Q: What does r²SCAN+rVV10 give for an isolated slab with 6 metal-atom layers built from bulk ferroelectric Pca21 ZrO2 in the (100) orientation (polar axis c, 1×2 cell, bare, 1 Ta for Zr and 1 N for O per 51 Å² cell, dopants in the second cation layer) (remark: not checked against measurements; the doped film is only metastable)?
A: The solution energy, taking up monoclinic TaON and giving off monoclinic ZrO2 is 0.388 eV per Ta and the dopant-induced shift in the vacuum-level step ΔE_vac (dopant side minus far side) is -0.07 eV.